| crystal | symmetry | system | theory | remark | result |
|---|---|---|---|---|---|
| alpha-GaN | - | complex formed by As at the N position and Fe at the Ga position (As_N–Fe_Ga), net charge +1, S = 2 spin state, roughly trigonal (C_3v) | DD-PBE0 on HSE06 geometries | may be spin-contaminated | integrated spin density summed over all As sites -0.18 electrons; integrated spin density summed over all Fe sites 3.56 electrons; integrated spin density summed over all Ga sites 0.10 electrons; integrated spin density summed over all N sites 0.51 electrons |
| cubic GaAs | - | complex formed by a Ga-on-As antisite defect and Si at the As position (Ga_As–Si_As), q = 0, S = 1/2, approximately C1 symmetry | DD-PBE0 on HSE06 geometries | sensitive to the k-mesh | integrated spin density summed over all As sites 0.46 electrons; integrated spin density summed over all Ga sites 0.54 electrons; integrated spin density summed over all Si sites 0.01 electrons |
| diamond cubic Si | No. 227 | complex formed by substitutional As and substitutional S (As_Si–S_Si), 0 charge state, S = 1/2, symmetry close to Cs | DD-PBE0 on HSE06 geometries | the cell is far too small for this state | integrated spin density summed over all As sites 0.01 electrons; integrated spin density summed over all S sites 0.03 electrons; integrated spin density summed over all Si sites 0.96 electrons |